{"compound": "gas-phase reaction BMe2(NMe2) → BMe2 + NMe2", "method": "PBE0-D3(BJ)", "B-N bond distance to the departing ligand in the reactant complex [Å]": 1.405, "total Wiberg-Mayer bond order to the leaving ligand": 1.34, "relaxed bond stiffness (inverse compliance) of the bond being cleaved [N/m]": 615, "q_Bader(leaving ligand) in the reactant [e]": -0.71, "electronic dissociation energy to unrelaxed fragments [kJ mol⁻¹]": 531}